Computed values

Crystal, Space group, Case, Theory, Remark, Result
monoclinic SnCdSiO5, C2/c, uniaxial strain ε = -2.4% along [001], AK13, -, average high-frequency dielectric constant 3.233; long-wavelength index of refraction (isotropic average) 1.798
rhombohedral Ga4InP2As3, R3m, pressurized to 4 GPa, HSE06, without LO-TO splitting, top zone-centre optical mode 399 cm^-1
hexagonal Cu2Rb2SeTe, P-6m2, -, PBEsol, -, lowest optical phonon frequency at Γ (imaginary shown as negative) 47.94 cm^-1
TaW2Nb, Pm, -, HSE12s, -, theoretical bandgap 0.00 eV